DFT results

* Sr2Zn3Al5 (P-4m2), -1.5% biaxial strain in the (110) plane: r2SCAN-L (remark: doubtful) density of states within about 0.2 eV of the Fermi level 0.339 states/eV per atom
* Rb2CuTlF6 (#225): PBEsol density of states within about 0.2 eV of the Fermi level 0.272 states/eV per atom, spin polarisation near the Fermi level -71.00 %, largest spin moment on one atom 0.283 μB
* Pd3IrGe4 (C2/m), on the lattice of Co3IrGe4: PBEsol density of states within about 0.2 eV of the Fermi level 0.334 states/eV per atom
* V4ZnAlC2 (#187), uniaxially strained by +3% along [1-100], zero transverse strain: LDA density of states within about 0.2 eV of the Fermi level 0.579 states/eV per atom
* PtGeO2 (P4/nmm): vdW-DF-cx density of states within about 0.2 eV of the Fermi level 0.679 states/eV per atom
* ScTi4Tl5 (#123): r²SCAN density of states within about 0.2 eV of the Fermi level 0.656 states/eV per atom, spin polarisation near the Fermi level -24.07 %, largest spin moment on one atom 0.500 μB
* SnTe2 (tin ditelluride) (#194): TASK (remark: doubtful) density of states within about 0.2 eV of the Fermi level 0.300 states/eV per atom
* Cr2Te (#63): r²SCAN (remark: doubtful) density of states within about 0.2 eV of the Fermi level 0.444 states/eV per atom, spin polarisation near the Fermi level 45.13 %, largest spin moment on one atom 2.640 μB
* Mg3Y4Sn (#166): MS-PBEl density of states within about 0.2 eV of the Fermi level 0.701 states/eV per atom
* GaBiO (#166): r2SCAN+rVV10 density of states within about 0.2 eV of the Fermi level 0.324 states/eV per atom
* RuNiCu (Imm2), at 2.5 GPa: LDA density of states within about 0.2 eV of the Fermi level 1.414 states/eV per atom, mean Fermi velocity 2.159 10⁵ m/s
* Ni7Cu2 (#189): PBEsol density of states within about 0.2 eV of the Fermi level 1.625 states/eV per atom, spin polarisation near the Fermi level -75.80 %, shear modulus (Hill average) 64.99 GPa, Young's modulus (Hill average) 176.8 GPa, elastic constant C11 335.2 GPa, elastic constant C12 178.8 GPa
* Hf2TaS2Se4 (Cm): HSE06+D3(BJ) density of states within about 0.2 eV of the Fermi level 0.222 states/eV per atom
* Ru2CoAl4 (#166): r²SCAN density of states within about 0.2 eV of the Fermi level 0.491 states/eV per atom, shear modulus (Hill average) 68.66 GPa, Young's modulus (Hill average) 181.3 GPa, elastic constant C11 277.9 GPa, elastic constant C12 126.9 GPa, elastic constant C13 105.4 GPa
* WC-type vanadium monocarbide: WC density of states within about 0.2 eV of the Fermi level 0.820 states/eV per atom, mean Fermi velocity 2.639 10⁵ m/s, spin polarisation near the Fermi level -13.32 %, largest spin moment on one atom 0.400 μB
* Pb2HgSnTe4 (#10): LDA density of states within about 0.2 eV of the Fermi level 0.262 states/eV per atom
* Zr3TiV2Ge4 (#38): PBEsol density of states within about 0.2 eV of the Fermi level 0.618 states/eV per atom
* HfTiAg (#123): r²SCAN density of states within about 0.2 eV of the Fermi level 0.425 states/eV per atom, energy relative to the I4mm structure 3.86 meV/atom
* ZrNb3Si2 (#42), biaxially strained by +2% in the (010) plane: r²SCAN density of states within about 0.2 eV of the Fermi level 0.650 states/eV per atom, energy relative to the unstrained cell 13.67 meV/atom, mean in-plane stress, positive in tension 6.609 GPa
* La2CoPtC (#123), at the lattice parameters of La2CoAuC: HSE06 density of states within about 0.2 eV of the Fermi level 0.447 states/eV per atom, spin polarisation near the Fermi level -29.33 %, largest spin moment on one atom 1.671 μB
* Ru (Fm-3m), -0.5% biaxial strain in the (111) plane: PBEsol density of states within about 0.2 eV of the Fermi level 1.038 states/eV per atom, mean Fermi velocity 6.985 10⁵ m/s, energy relative to the unstrained cell 1.768 meV/atom, mean in-plane stress, positive in tension -3.892 GPa
* IrPd (#141): LDA density of states within about 0.2 eV of the Fermi level 1.077 states/eV per atom, mean Fermi velocity 4.107 10⁵ m/s
* RuPtCoAl3 (P4mm): PBEsol density of states within about 0.2 eV of the Fermi level 0.344 states/eV per atom, spin polarisation near the Fermi level 5.28 %, largest spin moment on one atom 0.302 μB
* V3SnGe5 (#5): PBEsol density of states within about 0.2 eV of the Fermi level 0.649 states/eV per atom